Simulation summary

We ran DFT (LDA) on Hf4TiC5 [Immm] (remark: doubtful: it includes the strain energy of another functional's geometry) and found that its enthalpy of formation is -1.0 eV per atom.